Simulation summary

Formula; Case; Functional; Kinetic energy of Cu along the surface normal at t = 13.57 fs [eV]; Kinetic energy of Cu along the surface normal at t = 24.73 fs [eV]; Kinetic energy of Cu along the surface normal at t = 38.92 fs [eV]; Kinetic energy of Cu along the surface normal at t = 54.69 fs [eV]; Kinetic energy of Cu along the surface normal at t = 69.46 fs [eV]; Kinetic energy of Cu along the surface normal at t = 90.45 fs [eV]
initially clean Cu(111) with 1.5 O atoms added per nm²; recoil ejection of Cu from the surface, Cu launched straight out along the surface normal, E_recoil = 6.243 eV, 9×Cu-Cu + 1×Cu-O bonds, 1.09 Å under the highest atom, A = 0.66 nm², T = 0 K, one run; r2SCAN molecular dynamics; 5.51; 4.95; 4.22; 3.27; 2.48; 1.63